formula	symmetry	system	method	remark	ΔE relative to the P1 ordered structure (54% unlike pairs) [meV atom⁻¹]
Si4AsN3O2	#1	P1 site ordering, fraction of unlike pairs = 46%	DFT (LDA)	doubtful: it includes the strain energy of another functional's geometry	-0.033